Crystal & Symmetry & Case & Theory & Remark & Result \\
\hline
cubic NiPt3 & Pm-3m & on the lattice of TaPt3 & GGA-PBEsol & doubtful & spin polarization near EF -45.69 % \\
tetragonal K2TeBr4I2 & I4/m & +3% biaxial strain in the (001) plane, other dimensions held & PET-MAD-S 1.6 (machine-learned potential) & - & strain energy 4.310 meV atom⁻¹; direction-averaged in-plane stress σip (positive for tension) 0.548 GPa \\
rutile NbO2 & - & at 2.5 GPa & SevenNet-0 (machine-learned potential) & - & lowest ω_opt(Γ) (< 0 if imaginary) 67.86 cm^-1 \\
tetragonal Ni2GeS4 & I-42m & - & TM & doubtful: a missing or small moment may come from starting with too little spin, or none & calculated band gap 0.00 eV \\